Calculated properties

[r2SCAN] Ga-Zn-O in the amorphous phase (Ga:Zn at. ratio 1:2), O atom (bonded to 1 Ga and 3 Zn; 3.86 Å from the defect) at an O vacancy holding two H (charge +2; as one H on metal and a hydroxyl; the missing O was bonded to 2 Ga and 1 Zn; nearest metals Ga at 1.8 Å, Ga at 1.9 Å, Zn at 2.3 Å, Zn at 2.7 Å and Zn at 3.6 Å) (remark: such values missed their lab check; a learned potential made the glass): ¹⁷O quadrupolar coupling constant C_Q = 3.61 MHz, η (EFG) = 0.89
[r2SCAN] amorphous InGaZnO4 (cooled at 270 K/ps), O atom (bonded to 1 In and 3 Zn at 1.92 to 2.23 Å), defect-free, quenched sample 4 (remark: such values missed their lab check; a learned potential made the glass): ¹⁷O quadrupolar coupling constant C_Q = -2.19 MHz, η (EFG) = 0.06
[r2SCAN] amorphous oxide with a metal composition of In:Ga:Zn = 3:1:1, O atom (bonded to 1 In and 2 Ga at 1.88 to 2.05 Å), defect-free, quenched sample 1 (remark: such values missed their lab check; a learned potential made the glass): ¹⁷O quadrupolar coupling constant C_Q = 3.32 MHz, η (EFG) = 0.34
[r2SCAN] amorphous In-Ga-Zn oxide (In:Ga:Zn = 5:1:3), O atom (bonded to 3 In; 3.38 Å from the defect) at an O vacancy (charge +2; the missing O was bonded to 3 In; nearest metals In at 2.3 Å, In at 2.6 Å, In at 2.6 Å, Zn at 2.9 Å and In at 2.9 Å) (remark: such values missed their lab check; a learned potential made the glass): ¹⁷O quadrupolar coupling constant C_Q = 3.88 MHz, η (EFG) = 0.40
[HSE06 on r2SCAN geometries] Ga-Zn-O in the amorphous phase (Ga:Zn at. ratio 5:1), O atom (bonded to 4 Ga; 3.31 Å from the defect) at interstitial H (charge -1; as a hydroxyl; nearest metals Ga at 2.3 Å, Ga at 2.4 Å, Ga at 2.4 Å, Ga at 2.9 Å and Ga at 3.0 Å) (remark: such values missed their lab check; a learned potential made the glass; metals trap two of the electrons, and in HSE06 such forms are almost never as stable as charge +1; the sign means little, as η is near 1): ¹⁷O quadrupolar coupling constant C_Q = 2.98 MHz
[r2SCAN] amorphous oxide with a metal composition of In:Ga:Zn = 2:1:1, O atom (bonded to 3 In and 1 Ga at 1.95 to 2.45 Å), defect-free, quenched sample 7 (remark: such values missed their lab check; a learned potential made the glass): ¹⁷O quadrupolar coupling constant C_Q = 2.72 MHz, η (EFG) = 0.83
[LAK on r2SCAN geometries] amorphous In-Ga-Zn oxide (In:Ga:Zn = 4:2:3), O atom (bonded to 2 In and 2 Zn; 2.76 Å from the defect) at interstitial H (charge -1; as H on metal; nearest metals In at 1.8 Å, Zn at 2.3 Å, In at 2.8 Å, Zn at 3.0 Å and Zn at 3.1 Å) (remark: such values missed their lab check; a learned potential made the glass; usually not the lowest form at this charge): ¹⁷O quadrupolar coupling constant C_Q = 2.56 MHz
[r2SCAN] In-Zn-O in the amorphous phase (In:Zn at. ratio 2:1), O atom (bonded to 2 In and 1 Zn; 3.02 Å from the defect) at an O vacancy holding two H (charge 0; as two H on metals; the missing O was bonded to 4 In; nearest metals In at 2.1 Å, In at 2.2 Å, In at 2.7 Å, In at 3.0 Å and In at 3.5 Å) (remark: such values missed their lab check; a learned potential made the glass; the structure isn't a minimum in HSE06): ¹⁷O quadrupolar coupling constant C_Q = 5.01 MHz, η (EFG) = 0.78
[LAK on r2SCAN geometries] In-Ga-O in the amorphous phase (In:Ga at. ratio 1:2), O atom (bonded to 2 In and 1 Ga; 3.62 Å from the defect) at interstitial H (charge -1; as a hydroxyl; nearest metals In at 2.6 Å, In at 2.8 Å, Ga at 2.9 Å, Ga at 3.0 Å and Ga at 3.4 Å) (remark: such values missed their lab check; a learned potential made the glass; metals trap two of the electrons, and in HSE06 such forms are almost never as stable as charge +1): ¹⁷O quadrupolar coupling constant C_Q = 4.72 MHz
[HSE06 on r2SCAN geometries] amorphous oxide with a metal composition of In:Ga:Zn = 1:3:6, O atom (bonded to 3 Zn; 3.06 Å from the defect) at interstitial H (charge -1; as H on metal; nearest metals Zn at 1.7 Å, In at 1.9 Å, Zn at 2.8 Å, Zn at 2.9 Å and Zn at 3.2 Å) (remark: such values missed their lab check; a learned potential made the glass; usually not the lowest form at this charge): ¹⁷O quadrupolar coupling constant C_Q = 4.80 MHz
[HSE06 on r2SCAN geometries] amorphous oxide with a metal composition of In:Ga:Zn = 2:1:2, O atom (neighbours Ga at 1.82 Å (which has 4 O), Ga at 1.85 Å (5 O), Zn at 2.10 Å (5 O); 3.34 Å from the defect) at an O vacancy holding one H (charge +1; as H on metal; the missing O was bonded to 2 In and 2 Zn; nearest metals In at 2.1 Å, In at 2.3 Å, Zn at 2.5 Å, Zn at 3.1 Å and In at 3.7 Å) (remark: such values missed their lab check; a learned potential made the glass): ¹⁷O quadrupolar coupling constant C_Q = 3.96 MHz, η (EFG) = 0.34
[r2SCAN with semicore states] amorphous In-Zn oxide (In:Zn = 1:3), O atom (bonded to 1 In and 3 Zn at 1.96 to 2.10 Å), defect-free, quenched sample 3 (remark: such values missed their lab check; a learned potential made the glass): ¹⁷O quadrupolar coupling constant C_Q = 1.52 MHz